DFT results

1. 1T-Sc2CCl2: r²SCAN density 3.06 g/cm³, energy above competing phases -61 meV/atom, cohesive energy 5.48 eV/atom
2. PbBiReO7 (space group #148): r2SCAN+rVV10 density 7.21 g/cm³, cohesive energy 4.78 eV/atom
3. Pt3Te2 (space group #155): r²SCAN density 13.12 g/cm³, energy above competing phases 42 meV/atom, cohesive energy 4.58 eV/atom, states at Fermi level 0.31 per eV per atom
4. PdHfF6 (space group #148): r2SCAN+rVV10 density 5.87 g/cm³, energy above competing phases 59 meV/atom, cohesive energy 5.11 eV/atom
5. CsRbCu4O3 (space group #12), spin polarization neglected: r2SCAN+rVV10 density 4.63 g/cm³, cohesive energy 3.82 eV/atom
6. YPt2B (space group #180): r²SCAN density 12.50 g/cm³, energy above competing phases -83 meV/atom, cohesive energy 6.52 eV/atom, states at Fermi level 0.20 per eV per atom
7. La2O2(SO4) (space group #15): r²SCAN density 5.44 g/cm³, cohesive energy 6.05 eV/atom [lab value: density = 5.58 g/cm³ (X-ray density)]
8. Li3BiO3 (space group P-3): r2SCAN+D4 density 4.83 g/cm³
9. C15 HfMo2: PBE density 11.32 g/cm³, energy above competing phases -115 meV/atom, cohesive energy 6.51 eV/atom, states at Fermi level 0.51 per eV per atom [lab value: HfMo2 (phase not stated): density = 11.5 g/cm³ (approximate)]
10. LiGaCl4 (space group #14): r²SCAN density 2.44 g/cm³, energy above competing phases -43 meV/atom, cohesive energy 3.21 eV/atom
11. LaGaGe (space group #109): r²SCAN density 6.66 g/cm³, energy above competing phases 10 meV/atom, cohesive energy 4.40 eV/atom, states at Fermi level 0.30 per eV per atom
12. PbSn2O6 (space group #162): r2SCAN+rVV10 density 7.99 g/cm³, energy above competing phases 78 meV/atom, cohesive energy 4.58 eV/atom
13. HfIr2Pt (space group C2/m): r²SCAN density 20.33 g/cm³, energy above competing phases -3 meV/atom, cohesive energy 7.54 eV/atom, states at Fermi level 0.38 per eV per atom
14. Li2HfN2 (space group #164): r²SCAN density 7.41 g/cm³, energy above competing phases -111 meV/atom, cohesive energy 5.18 eV/atom
15. LaBi3O6 (space group #13): r²SCAN density 7.71 g/cm³, energy above competing phases 40 meV/atom, cohesive energy 4.67 eV/atom
16. LaN (space group #62): r²SCAN density 6.79 g/cm³, energy above competing phases 12 meV/atom, cohesive energy 5.88 eV/atom [lab value: LaN (Fm-3m): cohesive energy = 6.26 eV per atom; LaN (cubic, Fm-3m): density = 6.73 g/cm³ (298 K)]
17. ZrNF (space group #129): r2SCAN+D4 density 5.67 g/cm³, energy above competing phases 98 meV/atom
18. beta-MoNi4: r²SCAN density 9.70 g/cm³, energy above competing phases 6 meV/atom, cohesive energy 4.89 eV/atom, states at Fermi level 1.06 per eV per atom
19. CsYbP (space group #129): r2SCAN+rVV10 density 5.61 g/cm³, energy above competing phases 30 meV/atom, cohesive energy 3.18 eV/atom
20. LiPt7 (space group #225): PBE density 18.82 g/cm³, energy above competing phases -43 meV/atom, cohesive energy 5.30 eV/atom, states at Fermi level 1.20 per eV per atom
21. β-SrCN2 (space group #166): r2SCAN+rVV10 density 3.12 g/cm³, energy above competing phases -391 meV/atom, cohesive energy 5.82 eV/atom
22. LaIr2SiAs (space group #129): r²SCAN density 11.46 g/cm³, energy above competing phases 69 meV/atom, cohesive energy 6.16 eV/atom, states at Fermi level 0.32 per eV per atom
23. KLaF4 (space group I41/amd): r²SCAN density 4.14 g/cm³, cohesive energy 5.37 eV/atom
24. PaC (space group Cmcm): r2SCAN+rVV10 density 12.77 g/cm³, energy above competing phases 324 meV/atom, cohesive energy 7.54 eV/atom, states at Fermi level 1.02 per eV per atom
25. Li2MgO2 (space group P-3m1): r²SCAN density 2.77 g/cm³, energy above competing phases 29 meV/atom, cohesive energy 4.46 eV/atom
26. rock-salt CsH (space group #225): r²SCAN density 3.42 g/cm³, energy above competing phases -69 meV/atom, cohesive energy 1.77 eV/atom [lab value: density = 3.41 g/cm³ (cubic), cohesive energy = 82.7 kcal/mol, or 1.79 eV per atom (298 K)]
27. MgPt2 (space group I4/mcm): PBE density 14.20 g/cm³, energy above competing phases 428 meV/atom, cohesive energy 4.44 eV/atom, states at Fermi level 0.46 per eV per atom
28. YPt3 (space group #194), spin polarization neglected: r²SCAN density 16.07 g/cm³, cohesive energy 6.29 eV/atom, states at Fermi level 0.877 per eV per atom
29. Y2O3 (space group #167): r²SCAN density 5.15 g/cm³, energy above competing phases 50 meV/atom, cohesive energy 7.17 eV/atom [lab value: Y2O3 (Ia-3): density = 5.01 g/cm³ (theoretical density); Y2O3 (cubic, Ia-3): cohesive energy = 7.2726 eV per atom (0 K)]
30. NbO2Cl (space group #11): r2SCAN+rVV10 density 3.65 g/cm³, energy above competing phases 16 meV/atom, cohesive energy 5.96 eV/atom
31. Sc2Ni2Sn (space group #127): r²SCAN density 6.43 g/cm³, energy above competing phases 8 meV/atom, cohesive energy 4.72 eV/atom, states at Fermi level 0.69 per eV per atom
32. CoNiP (space group Pnma): LDA density 8.04 g/cm³, states at Fermi level 0.26 per eV per atom